Calculated properties

Compound & Case & Method & Net spin population on the first reactant's atoms \\
\hline
transition state of the gas-phase silylation Co(Me-amd)2 + Si2H6 → Co(Me-amd)(SiH3) + SiH3N(C(CH3)(NCH3))(CH3) & quartet path; Me-amd: N,N'-dimethylacetamidinate & ωB97X-D3(BJ) & 2.78 \\